Simulation summary

Task: estimate the HSE06 + transition-state theory with r2SCAN prefactors result for chlorine interstitial (Cl_i) in amorphous In-Zn oxide with In:Zn = 1:2 (mean over sites) (remark: a learned potential made the glass; not checked against measurements; a lower hop is often missed; one hop doesn't show how mobile it is).
Answer: log10 ν for the lowest-barrier Cl move to another site, ν in s⁻¹, q = -1, at 100 °C -1.8, log10 ν for the lowest-barrier Cl move to another site, ν in s⁻¹, q = -1, at 250 °C 2.2 and log10 ν for the lowest-barrier Cl move to another site, ν in s⁻¹, q = -1, at 400 °C 4.5

Task: estimate the r2SCAN + transition-state theory result for fluorine interstitial (F_i) in amorphous Ga-Zn oxide with Ga:Zn = 1:2 (mean over sites) (remark: a learned potential made the glass; not checked against measurements; a lower hop is often missed; one hop doesn't show how mobile it is).
Answer: log10 ν for the lowest-barrier F move to another site, ν in s⁻¹, q = -1, at 100 °C 1.7, log10 ν for the lowest-barrier F move to another site, ν in s⁻¹, q = -1, at 250 °C 4.9 and log10 ν for the lowest-barrier F move to another site, ν in s⁻¹, q = -1, at 400 °C 6.7

Q: What does DD-PBE0 + transition-state theory with r2SCAN prefactors give for oxygen interstitial (O_i) in amorphous Ga-Zn oxide with Ga:Zn = 2:1 (mean over sites) (remark: a learned potential made the glass; not checked against measurements; it may sooner change its charge at most sites; a lower hop is often missed)?
A: The log₁₀(k/s⁻¹) for lowest-barrier transfer of the O–O bond to a new O pair, q = 0, 100 °C is -7.4, the log₁₀(k/s⁻¹) for lowest-barrier transfer of the O–O bond to a new O pair, q = 0, 250 °C is -1.6 and the log₁₀(k/s⁻¹) for lowest-barrier transfer of the O–O bond to a new O pair, q = 0, 400 °C is 1.7.

Q: What does HSE06 (relaxed in HSE06) + transition-state theory with r2SCAN prefactors give for an O vacancy with one H inside, in amorphous InMgO (cation ratio In:Mg = 5:1) (mean over sites) (remark: a learned potential made the glass; not checked against measurements)?
A: The lg(k/s⁻¹) at 100 °C of the lowest-barrier reaction turning metal-bound H into hydroxyl, q = +1 is -0.8, the lg(k/s⁻¹) at 250 °C of the lowest-barrier reaction turning metal-bound H into hydroxyl, q = +1 is 3.2 and the lg(k/s⁻¹) at 400 °C of the lowest-barrier reaction turning metal-bound H into hydroxyl, q = +1 is 5.4.

Task: estimate the HSE06 (relaxed in HSE06) + transition-state theory with r2SCAN prefactors result for interstitial H in amorphous In-Nb oxide (In:Nb = 5:1) (mean over sites) (remark: a learned potential made the glass; not checked against measurements; in r2SCAN it would probably ionise first at some sites).
Answer: lg(k/s⁻¹) for the lowest-barrier H jump from metal to metal at 100 °C in charge state -1 0.1, lg(k/s⁻¹) for the lowest-barrier H jump from metal to metal at 250 °C in charge state -1 3.7 and lg(k/s⁻¹) for the lowest-barrier H jump from metal to metal at 400 °C in charge state -1 5.8

Task: estimate the DD-PBE0 + transition-state theory with r2SCAN prefactors result for an O vacancy with one H inside, in amorphous SnZnO (cation ratio Sn:Zn = 1:2) (mean over sites) (remark: a learned potential made the glass; not checked against measurements).
Answer: lg(k/s⁻¹) for the lowest-barrier H jump from metal to metal at 100 °C in charge state +1 -10.7, lg(k/s⁻¹) for the lowest-barrier H jump from metal to metal at 250 °C in charge state +1 -3.8 and lg(k/s⁻¹) for the lowest-barrier H jump from metal to metal at 400 °C in charge state +1 0.1

Q: What does HSE06 + transition-state theory with r2SCAN prefactors give for an interstitial H2 molecule in 4:2:3 amorphous In-Ga-Zn oxide (ratio In:Ga:Zn) (mean over sites beside voids) (remark: a learned potential made the glass; not checked against measurements)?
A: The log10 of the lowest-barrier hop's rate per second, charge 0, H2 moving to another site, at 100 °C is -5.6, the log10 of the lowest-barrier hop's rate per second, charge 0, H2 moving to another site, at 250 °C is -0.4 and the log10 of the lowest-barrier hop's rate per second, charge 0, H2 moving to another site, at 400 °C is 2.5.

Q: What does HSE06 + transition-state theory with r2SCAN prefactors give for interstitial H in amorphous In-Ga oxide (In:Ga = 2:1) (mean over sites) (remark: a learned potential made the glass; not checked against measurements; only 9 of 32 sites gave a value; in r2SCAN it would probably ionise first at some sites; a larger cell would probably lower r2SCAN's barrier at most sites)?
A: The lg(k/s⁻¹) at 100 °C of the lowest-barrier reaction turning metal-bound H into hydroxyl, q = -1 is -1.9 and the lg(k/s⁻¹) at 250 °C of the lowest-barrier reaction turning metal-bound H into hydroxyl, q = -1 is 2.5.

Q: What does HISS + transition-state theory with r2SCAN prefactors give for vacant O site in amorphous In–Ge oxide (In:Ge = 5:1) (mean over sites) (remark: a learned potential made the glass; not checked against measurements; leaves out hops that are too fast for the theory, which lowers the mean)?
A: The log10 of the vacancy hop rate (s⁻¹), lowest-barrier hop, charge state +2, 100 °C is 2.8, the log10 of the vacancy hop rate (s⁻¹), lowest-barrier hop, charge state +2, 250 °C is 5.7 and the log10 of the vacancy hop rate (s⁻¹), lowest-barrier hop, charge state +2, 400 °C is 7.3.

Task: estimate the DD-PBE0 + transition-state theory with r2SCAN prefactors result for an interstitial N2 molecule in amorphous In-Ga-Zn oxide (In:Ga:Zn = 3:1:1) (mean over sites beside voids) (remark: a learned potential made the glass; not checked against measurements; a lower hop is often missed; one hop doesn't show how mobile it is).
Answer: log10 of the lowest-barrier hop's rate per second, charge 0, N2 moving to another site, at 100 °C -18.0, log10 of the lowest-barrier hop's rate per second, charge 0, N2 moving to another site, at 250 °C -9.4 and log10 of the lowest-barrier hop's rate per second, charge 0, N2 moving to another site, at 400 °C -4.6

Q: What does r2SCAN + transition-state theory give for H interstitial defect in a low-density amorphous InGaZnO4 network (4.75 g cm⁻³) (mean over sites) (remark: a learned potential made the glass; not checked against measurements; leaves out hops that are too fast for the theory, which lowers the mean)?
A: The common logarithm of the proton jump frequency in s⁻¹ from one O to another over the lowest barrier, charge state +1, at 250 °C is 6.4 and the common logarithm of the proton jump frequency in s⁻¹ from one O to another over the lowest barrier, charge state +1, at 400 °C is 7.9.

Task: estimate the DD-PBE0 + transition-state theory with r2SCAN prefactors result for interstitial H in amorphous Sn-Zn oxide (Sn:Zn = 2:1) (mean over sites) (remark: a learned potential made the glass; not checked against measurements; in r2SCAN it would probably ionise first at most sites; a larger cell would probably lower r2SCAN's barrier at some sites).
Answer: lg(k/s⁻¹) for the lowest-barrier H jump from metal to metal at 100 °C in charge state -1 2.3, lg(k/s⁻¹) for the lowest-barrier H jump from metal to metal at 250 °C in charge state -1 5.4 and lg(k/s⁻¹) for the lowest-barrier H jump from metal to metal at 400 °C in charge state -1 7.1